InPt$_{3}$ (I4/mmm) by DFT (PBEsol) -> electronic density of states near the Fermi level (within about 0.2 eV) 0.679 states/eV per atom
InPd$_{2}$La (R$\bar{3}$m) by TM -> electronic density of states near the Fermi level (within about 0.2 eV) 0.550 states/eV per atom, mean magnitude of the group velocity on the Fermi surface 5.484 10⁵ m/s
SnAgZr$_{4}$C$_{2}$ (P$\bar{6}$m2) by r²SCAN+D3(BJ)+SOC -> electronic density of states near the Fermi level (within about 0.2 eV) 0.570 states/eV per atom
Bi$_{4}$Ga$_{4}$CdO (R3m) by BEEF-vdW -> electronic density of states near the Fermi level (within about 0.2 eV) 0.131 states/eV per atom
Ag$_{2}$PdY$_{3}$ (P4/mmm), at 1.5 GPa by DFT (r2SCAN) -> electronic density of states near the Fermi level (within about 0.2 eV) 0.665 states/eV per atom
ZnGa$_{2}$In (R$\bar{3}$m) by mBEEF (remark: doubtful: the cell isn't fully relaxed) -> electronic density of states near the Fermi level (within about 0.2 eV) 0.347 states/eV per atom, mean magnitude of the group velocity on the Fermi surface 13.81 10⁵ m/s
BiAgCd (P6$_{3}$mc) by rev-vdW-DF2 -> electronic density of states near the Fermi level (within about 0.2 eV) 0.427 states/eV per atom, G$_{H}$ 5.97 GPa, Young's modulus (Voigt–Reuss–Hill average) 17.25 GPa, elastic stiffness constant C$_{11}$ 61.56 GPa, elastic stiffness constant C$_{12}$ 58.20 GPa, elastic stiffness constant C$_{13}$ 40.09 GPa
GaRhRuZr (F$\bar{4}$3m) by WC -> electronic density of states near the Fermi level (within about 0.2 eV) 0.103 states/eV per atom